First-principles data

Crystal & Theory & Remark & Enthalpy of reaction at 298 K [kJ/mol] \\
\hline
gas-phase proton-transfer reaction CuCl + HBr → CuBr + HCl & PW6B95-D3(BJ)//ωB97X-D3(BJ) & the same calculation in ωB97M-V missed its lab check on transition metals' reaction enthalpies & -25.4 \\